Simulation summary

r2SCAN+rVV10 gives I1 Tb1 Te1 (space group #59) a d_NN(Tb–I) of 3.04 angstrom and a d_NN(Tb–Te) of 3.06 angstrom.
r2SCAN+rVV10 gives OsO2F3 (space group P21/c) a d_NN(Os–O) of 1.65 angstrom and a d_NN(Os–F) of 1.86 angstrom.
r2SCAN+rVV10 gives Ba1 La1 Se2 (space group #194) a d_NN(La–Se) of 3.06 angstrom and a d_NN(Ba–Se) of 3.26 angstrom.
DFT-r2SCAN predicts that Cu2 Mg3 Sr2 (space group #12) has a d_NN(Mg–Cu) of 2.76 angstrom and a d_NN(Sr–Cu) of 3.17 angstrom.
r2SCAN+rVV10 predicts that NpSb (neptunium antimonide) (space group #225) has a d_NN(Np–Sb) of 3.16 angstrom.
DFT-r2SCAN gives La1 Mn2 Pt3 (space group #191) a d_NN(Mn–Pt) of 2.62 angstrom and a d_NN(La–Mn) of 3.22 angstrom.
DFT-r2SCAN gives Pt4 Ru1 (space group #87) a shortest Pt–Pt distance of 2.74 angstrom and a d_NN(Ru–Pt) of 2.75 angstrom.
DFT-r2SCAN gives Ca1 Ni6 Sb4 (space group #187) a d_NN(Ni–Sb) of 2.48 angstrom and a d_NN(Ca–Sb) of 3.07 angstrom.